Calculated properties

formula; space group; functional; remark; result
AgBC4P2N2; Cmm2; MS0; -; hole eff. mass (directional harmonic avg.) 1.835 mₑ
BeZnCd4S6; #8; PBEsol; -; "hole eff. mass (directional harmonic avg.) 0.409 mₑ; Voigt–Reuss–Hill shear modulus 24.22 GPa; Hill-averaged Young's modulus 65.02 GPa; maximum zone-centre phonon frequency ω_max of the modelled cell 502.3 cm-1; excess enthalpy over a mechanical mixture of Cmc21 BeCd2S3 and Cmc21 ZnCd2S3 3.472 meV per atom; ν_H 0.342"
Ag6TaNbS8; #115; r2SCAN; -; hole eff. mass (directional harmonic avg.) 0.776 mₑ
Bi2TlO4F; #12; PBEsol; -; hole eff. mass (directional harmonic avg.) 1.205 mₑ
ordered Sn0.25Ge0.75Se; #6; mTASK; -; hole eff. mass (directional harmonic avg.) 0.395 mₑ
K4Be4AsP3; #44; LDA; -; hole eff. mass (directional harmonic avg.) 0.395 mₑ
Mg4HfSnO8; #216; revTPSS; doubtful; hole eff. mass (directional harmonic avg.) 0.983 mₑ
RbScZnBrCl5; #1; r2SCAN; doubtful; hole eff. mass (directional harmonic avg.) 4.460 mₑ
Pb4SSe2Te; R3m; PBEsol; doubtful: the gap is so narrow that the bands may be inverted; hole eff. mass (directional harmonic avg.) 0.103 mₑ
Cd2Zn3S3Se2; #44; TASK; -; hole eff. mass (directional harmonic avg.) 0.488 mₑ
CuAu-ordered Ga0.5Al0.5N; -; LDA; -; hole eff. mass (directional harmonic avg.) 0.546 mₑ
NaBaAgGeSe4; #82; TM; -; hole eff. mass (directional harmonic avg.) 1.177 mₑ
CaPbMo2O8; #82; PBEsol; -; "hole eff. mass (directional harmonic avg.) 1.847 mₑ; Voigt–Reuss–Hill shear modulus 30.87 GPa; Hill-averaged Young's modulus 81.73 GPa; maximum zone-centre phonon frequency ω_max of the modelled cell 867.7 cm-1; excess enthalpy over a mechanical mixture of I41/a CaMoO4 and I41/a PbMoO4 9.206 meV per atom; ν_H 0.324"
CaPbCl4; #123; rSCAN; -; hole eff. mass (directional harmonic avg.) 1.180 mₑ
NaAgS; Cmme; TASK; -; hole eff. mass (directional harmonic avg.) 0.917 mₑ
LuGeTe3; #162; rVV10+SOC; doubtful: the gap is so narrow that the bands may be inverted; hole eff. mass (directional harmonic avg.) 0.231 mₑ